- Ir2Cu3Al3 (P-62m): SevenNet-l3i5 (machine-learned potential) elastic constant C44 44.60 GPa, Poisson's ratio (Hill average) 0.368, longitudinal speed of sound in a polycrystal 4.333 km/s, transverse speed of sound in a polycrystal 1.978 km/s, elastic Debye temperature 272.9 K
- Li$_3$S$_4$Ta (P-43m, No. 215): SOGGA elastic constant C44 3.46 GPa, Poisson's ratio (Hill average) 0.261, longitudinal speed of sound in a polycrystal 2.848 km/s, transverse speed of sound in a polycrystal 1.619 km/s, elastic Debye temperature 178.6 K
- HgK$_2$Se$_2$ (I4/mmm, No. 139): PET-OMat-S (machine-learned potential) elastic constant C44 1.51 GPa, Poisson's ratio (Hill average) 0.342, longitudinal speed of sound in a polycrystal 2.317 km/s, transverse speed of sound in a polycrystal 1.135 km/s, elastic Debye temperature 111.3 K
- Al$_6$IrPt$_4$Rh (I4/mmm, No. 139): PET-OMat-S (machine-learned potential) elastic constant C44 75.09 GPa, Poisson's ratio (Hill average) 0.349, longitudinal speed of sound in a polycrystal 4.380 km/s, transverse speed of sound in a polycrystal 2.107 km/s, elastic Debye temperature 289.1 K
- AlAs$_2$Ga$_5$P$_4$ (P3m1, No. 156): PET-OMat-S (machine-learned potential) elastic constant C44 34.71 GPa, Poisson's ratio (Hill average) 0.235, Vickers hardness (empirical estimate) 6.110 GPa, longitudinal speed of sound in a polycrystal 5.366 km/s, transverse speed of sound in a polycrystal 3.160 km/s, elastic Debye temperature 371.1 K
- Al$_2$CaGe$_2$O$_8$ (P-3, No. 147): PET-OMat-S (machine-learned potential) elastic constant C44 30.32 GPa, Poisson's ratio (Hill average) 0.306, longitudinal speed of sound in a polycrystal 6.554 km/s, transverse speed of sound in a polycrystal 3.468 km/s, elastic Debye temperature 476.9 K
- Rb3AuBr2 (I4/mmm): PET-OMat-S (machine-learned potential) elastic constant C44 3.53 GPa, Poisson's ratio (Hill average) 0.272, longitudinal speed of sound in a polycrystal 2.132 km/s, transverse speed of sound in a polycrystal 1.194 km/s, elastic Debye temperature 112.1 K
- HfO$_4$Sn$_2$ (P4$_2$/mbc, No. 135): CHGNet 0.3.0 (machine-learned potential) elastic constant C44 16.83 GPa, Poisson's ratio (Hill average) 0.293
- Ag$_3$Ni$_2$ (R-3m, No. 166): PET-OMat-S (machine-learned potential) elastic constant C44 34.23 GPa, Poisson's ratio (Hill average) 0.347, longitudinal speed of sound in a polycrystal 4.255 km/s, transverse speed of sound in a polycrystal 2.061 km/s, elastic Debye temperature 280.2 K
- Cu$_2$MgSe$_2$ (P-3m1, No. 164): SevenNet-0 (machine-learned potential) elastic constant C44 27.68 GPa, Poisson's ratio (Hill average) 0.334, longitudinal speed of sound in a polycrystal 4.164 km/s, transverse speed of sound in a polycrystal 2.077 km/s, elastic Debye temperature 264.4 K
- InPdPtZr (F-43m, No. 216): GGA-PBEsol elastic constant C44 65.59 GPa, Drude plasma energy (mean over directions) 4.451 eV, resistivity times mean free path, ρλ (mean over directions) 12.06 10⁻¹⁶ Ω m², Poisson's ratio (Hill average) 0.411
- Bi$_3$In$_5$P$_2$ (I-4m2, No. 119): MACE-MPA-0 (machine-learned potential) elastic constant C44 14.32 GPa, Poisson's ratio (Hill average) 0.381, longitudinal speed of sound in a polycrystal 3.006 km/s, transverse speed of sound in a polycrystal 1.318 km/s, elastic Debye temperature 136.6 K
- Cu$_2$GeSiY (I4mm, No. 107): PET-OMat-S (machine-learned potential) elastic constant C44 70.92 GPa, Poisson's ratio (Hill average) 0.263, longitudinal speed of sound in a polycrystal 5.420 km/s, transverse speed of sound in a polycrystal 3.072 km/s, elastic Debye temperature 400.8 K
- InGeSb (R-3m): PET-OMAD-S (machine-learned potential) elastic constant C44 18.09 GPa, Poisson's ratio (Hill average) 0.315, Vickers hardness (empirical estimate) 2.701 GPa, longitudinal speed of sound in a polycrystal 3.454 km/s, transverse speed of sound in a polycrystal 1.795 km/s, elastic Debye temperature 190.7 K
- AlCu$_2$S$_4$Tl (I-42m, No. 121): PET-OMAD-S (machine-learned potential) elastic constant C44 36.36 GPa, Poisson's ratio (Hill average) 0.341, longitudinal speed of sound in a polycrystal 4.627 km/s, transverse speed of sound in a polycrystal 2.273 km/s, elastic Debye temperature 280.9 K
- LaGaF6 (R-3): SevenNet-l3i5 (machine-learned potential) (remark: doubtful) elastic constant C44 60.45 GPa, Poisson's ratio (Hill average) 0.346, longitudinal speed of sound in a polycrystal 5.934 km/s, transverse speed of sound in a polycrystal 2.878 km/s, elastic Debye temperature 359.6 K
- NiN (F-43m): GGA-PBEsol elastic constant C44 49.78 GPa, Poisson's ratio (Hill average) 0.439, longitudinal speed of sound in a polycrystal 6.693 km/s, transverse speed of sound in a polycrystal 2.211 km/s, elastic Debye temperature 351.3 K
- Fe$_4$Nb (I4/mmm, No. 139): PET-OMat-S (machine-learned potential) elastic constant C44 72.69 GPa, Poisson's ratio (Hill average) 0.346, longitudinal speed of sound in a polycrystal 5.553 km/s, transverse speed of sound in a polycrystal 2.696 km/s, elastic Debye temperature 385.2 K
- Al$_4$AsNP$_2$ (P-4m2, No. 115): GFN1-xTB (tight binding) elastic constant C44 39.28 GPa, Poisson's ratio (Hill average) 0.305, Vickers hardness (empirical estimate) 4.960 GPa, longitudinal speed of sound in a polycrystal 6.437 km/s, transverse speed of sound in a polycrystal 3.408 km/s, elastic Debye temperature 425.0 K
- CuMgRhZr (F-43m, No. 216): DFT-LDA elastic constant C44 61.23 GPa, Poisson's ratio (Hill average) 0.363, longitudinal speed of sound in a polycrystal 5.192 km/s, transverse speed of sound in a polycrystal 2.409 km/s, elastic Debye temperature 323.5 K
- Co$_5$MnSb (P4/mmm, No. 123): GGA-PBEsol elastic constant C44 112.5 GPa, Poisson's ratio (Hill average) 0.272, longitudinal speed of sound in a polycrystal 5.976 km/s, transverse speed of sound in a polycrystal 3.342 km/s, elastic Debye temperature 482.0 K
- Al$_3$Pt$_2$ (P-3m1, No. 164): PET-OMAD-S (machine-learned potential) elastic constant C44 78.49 GPa, Poisson's ratio (Hill average) 0.283, longitudinal speed of sound in a polycrystal 5.075 km/s, transverse speed of sound in a polycrystal 2.792 km/s, elastic Debye temperature 368.7 K
- Al6NP4As (P3m1): PET-OMAD-S (machine-learned potential) elastic constant C44 36.05 GPa, Poisson's ratio (Hill average) 0.323, Vickers hardness (empirical estimate) 5.309 GPa, longitudinal speed of sound in a polycrystal 7.027 km/s, transverse speed of sound in a polycrystal 3.595 km/s, elastic Debye temperature 448.8 K
- CdSSe$_4$Zn$_4$ (I-4m2, No. 119): Stillinger-Weber (force field) elastic constant C44 35.43 GPa, Poisson's ratio (Hill average) 0.301, longitudinal speed of sound in a polycrystal 4.572 km/s, transverse speed of sound in a polycrystal 2.438 km/s, elastic Debye temperature 284.5 K